formula & symmetry & system & functional & remark & work function Φ [eV] \\
\hline
MgTi4N5(010) slab & No. 71 & 6.3 Å film & r2SCAN & - & 2.8 \\
half-Heusler TiIrAs(110) slab & - & 8.3 Å film & PBEsol & - & 4.3 \\
Ti6CuTe2 & - & (10-10) film, about 12 Å thick (on the ordered crystal's own axes), with Zr for the outermost Ti & r2SCAN & doubtful & 3.4 \\
TiTaIn2 & P4/mmm & (110) surface, 6.2 Å film & r2SCAN-L & - & 4.1 \\